r²SCAN+rVV10 predicts that BeAl2TeSe3 in P1 has a net moment of 0.00 μB per atom.
r2SCAN gives ZrNbMoN5 in C2/m a density of 5.48 g/cm³, an energy above competing phases of 129 meV/atom and a cohesive energy of 6.13 eV/atom.